formula; system; theory; remark; lower limit of log10 of the uptake rate on TiN(100) over that on Si3N4 (150 °C); lower limit of log10 of the uptake rate on TiN(100) over that on Si3N4 (250 °C); lower limit of log10 of the uptake rate on TiN(100) over that on Si3N4 (350 °C); upper limit of log10 of the uptake rate on TiN(100) over that on Si3N4 (150 °C); upper limit of log10 of the uptake rate on TiN(100) over that on Si3N4 (250 °C); upper limit of log10 of the uptake rate on TiN(100) over that on Si3N4 (350 °C)
bare TiN(100) versus amorphous Si3N4 with 4.3 NH2 and 4.3 NH per nm²; "initial uptake of (1-ethyl-1,4-cyclohexadiene)(ethylbenzene)ruthenium after the inhibitor acetylacetone (enol) (100 Pa; a layer with a one-molecule gap in each cell wherever it stays), precursor at 10 Pa"; transition-state theory on rev-vdW-DF2//r2SCAN+rVV10 (no better than guessing on published processes); "this method missed its lab check on sticking probabilities; first steps on ideal surfaces, not a film's selectivity; one patch of a glass that a learned potential made; the limits are for a further step that takes 1 s or no time; the slab has a lower form; this approach missed its lab check on selectivity; uptake on Si3N4 is rough; uptake on TiN(100) is rough"; -12.0; -9.5; -7.7; -5.9; -5.2; -4.7